transition-state theory on HSE06-D3(BJ)//r2SCAN+rVV10 gives the reaction SiH4(g) → SiH3* + H* (dissociative adsorption) at the two atoms of one dimer (bare Ge and bare Ge) on clean strained Ge(001)-(2×1), ε∥ = +1.5% (periodic surface cell, 2.64 nm²) (remark: r2SCAN+rVV10 missed its lab check on barriers) a log10 of the rate in s⁻¹ per unoccupied site for gas-phase reactant at 1 Torr crossing the barrier at 300 °C of 1.3, a log10 of the rate in s⁻¹ per unoccupied site for gas-phase reactant at 1 Torr crossing the barrier at 400 °C of 1.6, a log10 of the rate in s⁻¹ per unoccupied site for gas-phase reactant at 1 Torr crossing the barrier at 500 °C of 1.8, a log10 of the rate constant in s⁻¹ from the adsorbed state at 300 °C of 6.8, a log10 of the rate constant in s⁻¹ from the adsorbed state at 400 °C of 7.6 and a log10 of the rate constant in s⁻¹ from the adsorbed state at 500 °C of 8.2.
transition-state theory on RPBE//r2SCAN+rVV10 predicts that the etch step (*Si)GeBr3 + H2O(g) → *SiH + GeBr3(OH)(g) (H2O breaking the last Ge-Si back bond) on Si(111), with one H on each top Si atom (1.15 nm² cell) (remark: r2SCAN+rVV10 missed its lab check on barriers) has a log10 of the forward rate per vacant site (s⁻¹) from the gas at a reactant partial pressure of 1 Torr and 25 °C of -32.3, a log10 of the forward rate per vacant site (s⁻¹) from the gas at a reactant partial pressure of 1 Torr and 250 °C of -17.4 and a log10 of the forward rate per vacant site (s⁻¹) from the gas at a reactant partial pressure of 1 Torr and 600 °C of -9.3.
transition-state theory on RPBE//r2SCAN+rVV10 gives the reaction Si2H6(g) → SiH3* + SiH3* (dissociative adsorption) at neighbouring atoms of two dimers in one row (bare Ge and bare Ge) on Si(001)-(2×1) with all other surface sites capped by H (periodic surface cell, 2.36 nm²) (remark: r2SCAN+rVV10 missed its lab check on barriers) a log10 of the rate in s⁻¹ per unoccupied site for gas-phase reactant at 1 Torr crossing the barrier at 400 °C of -3.5, a log10 of the rate in s⁻¹ per unoccupied site for gas-phase reactant at 1 Torr crossing the barrier at 600 °C of -2.3, a log10 of the rate in s⁻¹ per unoccupied site for gas-phase reactant at 1 Torr crossing the barrier at 800 °C of -1.5 and a log10 of the rate in s⁻¹ per unoccupied site for gas-phase reactant at 1 Torr crossing the barrier at 1000 °C of -1.0.
transition-state theory on HSE06-D3(BJ)//r2SCAN+rVV10 with a CCSD(T) cluster correction predicts that the etch step (*N)2(*NH)GeF + HCl(g) → (*N)2GeClF···*NH2 (HCl adding across the Ge-N back bond (to *NH); Ge in place of the reacting Si atom) on β-Si3N4(0001) with 6.0 NH2 and 6.0 NH per nm² (1.50 nm² cell) (remark: r2SCAN+rVV10 missed its lab check on barriers; a higher saddle may lie on the way) has a log10 of the forward rate per vacant site (s⁻¹) from the gas at a reactant partial pressure of 1 Torr and 250 °C of -1.9 and a log10 of the forward rate per vacant site (s⁻¹) from the gas at a reactant partial pressure of 1 Torr and 600 °C of -0.1.